At the HSE level, the vacancy-Ti pair (V_C–Ti_Si) in 4H-silicon carbide (4H polytype, charge -1, spin 1/2, on the hexagonal site of C and the quasi-cubic site of Si, about Cs symmetry) shows an integrated spin density summed over all C sites of 0.25 electrons, an integrated spin density summed over all Si sites of 0.43 electrons and an integrated spin density summed over all Ti sites of 0.33 electrons.